- alpha-Al2O3 (R-3c), Na on Al's site, charge -1, spin 1/2, about C1 symmetry, nucleus: Al with 6 O at 1.78 to 2.03 Å, 1.96 Å from the atom with the most spin: PBEsol on HSE06 geometries (remark: the isotropic part lacks core polarization) ²⁷Al Fermi contact coupling A_iso -11.7 MHz, ²⁷Al dipolar hyperfine coupling b (A∥ = a_iso + 2b) 0.67 MHz
- sinoite (Si₂N₂O), Co dopant on a Si site, charge -2, spin 3/2, about C1 symmetry, nucleus: N with 2 Si at 1.65 Å and 1 Co at 1.96 Å, 1.96 Å from the atom with the most spin, the lower in isotropic coupling's size of 2 such: DD-PBE0 on HSE06 geometries (remark: the sign means little, as η is near 1) ¹⁴N quadrupole coupling constant e²qQ/h -1.22 MHz
- gas-phase dissociative ionization e⁻ + Mo(NtBu)2(NMe2)2 → Mo(NtBu)2(NMe2) + NMe2⁺ (rearranged) + 2 e⁻: PBE0-D3(BJ)//ωB97X-D3(BJ) (remark: not checked against measurements) thermodynamic threshold (T = 0 K) 9.01 eV
- monoclinic HfO₂, Lu dopant on a Hf site complexed with a Zr dopant on a Hf site, q = +1, S = 1, approximate C1 symmetry: PBEsol on HSE06 geometries combined contribution of all hafnium atoms to the net spin magnetisation -0.05 electrons, combined contribution of all lutetium atoms to the net spin magnetisation 0.03 electrons, combined contribution of all oxygen atoms to the net spin magnetisation 2.04 electrons, combined contribution of all zirconium atoms to the net spin magnetisation -0.01 electrons